CuLa2CaBa (P4/mmm, #123) | optB88-vdW | volume 38 Å³ per atom